First-principles data

hydroxylated monoclinic HfO2(-111), with 2.3 terminal OH and 2.3 bridging OH per nm², C atom (in C12H15HfO; bonded to 3 H and C; one of 2 alike) of the adsorbed product of the step O-Hf(MeCp)2(OMe)* + H2O → O-Hf(MeCp)2(OH)* + MeOH (earlier: Hf(MeCp)2Me(OMe) binds at O-H and loses Me as CH4), coverage 0.76 per nm²
functional: PBEsol ΔSCF on r²SCAN+rVV10 geometries
remark: its lab check passed, but had no case like this; the product may have lower forms
C 1s XPS binding energy referred to the vacuum level of the surface before adsorption and calibrated to a single measured peak: 290.27 eV

α-cristobalite SiO₂(101) slab with single (Q3) silanols at a coverage of 4.9 nm⁻², C atom (in C12H15HfO; bonded to H, 2 C and Hf; one of 8 alike) of the adsorbed product of the step O-Hf(MeCp)2(OMe)* + H2O → O-Hf(MeCp)2(OH)* + MeOH (earlier: Hf(MeCp)2Me(OMe) binds at O-H and loses Me as CH4), coverage 0.61 per nm²
functional: PBEsol ΔSCF on r²SCAN+rVV10 geometries
remark: its lab check passed, but had no case like this; the product may have lower forms
C 1s XPS binding energy referred to the vacuum level of the surface before adsorption and calibrated to a single measured peak: 290.28 eV

clean Ru(0001) surface, C atom (bonded to 3 H and N; one of 2 alike) of intact adsorbed HNMe2, coverage 0.99 per nm²
functional: RPBE ΔSCF on r²SCAN+rVV10 geometries
remark: its lab check passed, but had no case like this
C 1s BE (vs. EF, one-point calibration to experiment): 285.55 eV

clean (100) surface of silicon with p(2×2) ordering of buckled dimers, C atom (bonded to 3 H and C) of intact adsorbed HNEtMe, coverage 0.85 per nm²
functional: r²SCAN ΔSCF on r²SCAN+rVV10 geometries
C 1s XPS binding energy referred to the vacuum level of the surface before adsorption and calibrated to a single measured peak: 290.63 eV

clean Mo(110) surface, C atom (bonded to 3 H and C; one of 2 alike) of intact adsorbed AlMe2(OiPr), coverage 0.89 per nm²
functional: r²SCAN ΔSCF on r²SCAN+rVV10 geometries
remark: its lab check passed, but had no case like this; at best metastable, as a reacted form is lower
C 1s BE (vs. EF, one-point calibration to experiment): 284.92 eV

amorphous InGaZnO₄ bearing 6.9 OH groups per square nanometer, C atom (in a molecule with no bond to the surface; bonded to 3 H and C; one of 2 alike) of intact adsorbed Ru(EtCp)2, coverage 0.86 per nm²
functional: HSE06 ΔSCF on r²SCAN+rVV10 geometries
remark: its lab check passed, but had no case like this; one small patch, and a learned potential made the glass; the surface is metastable, as it has a lower form
C 1s XPS binding energy referred to the vacuum level of the surface before adsorption and calibrated to a single measured peak: 289.62 eV

Ir(111) surface with a 1/4 ML (2×2) oxygen overlayer in fcc hollow sites, C atom (in C4H10AlO; bonded to 3 H and C; C-C 1.52 Å) of reacted AlMe2(OiPr) (split into C4H10AlO (on Ir and O) and CH3 (on O)), coverage 0.98 per nm²
functional: RPBE ΔSCF on r²SCAN+rVV10 geometries
remark: its lab check passed, but had no case like this; other products may be lower
C 1s BE (vs. EF, one-point calibration to experiment): 284.27 eV

amorphous Al2O3 with 7.2 OH per nm², C atom (bonded to 3 H and C; one of 2 alike) of intact adsorbed HNEt2, coverage 0.90 per nm²
functional: PBEsol ΔSCF on r²SCAN+rVV10 geometries
remark: one small patch, and a learned potential made the glass; the surface is metastable, as it has a lower form
C 1s XPS binding energy referred to the vacuum level of the surface before adsorption and calibrated to a single measured peak: 290.32 eV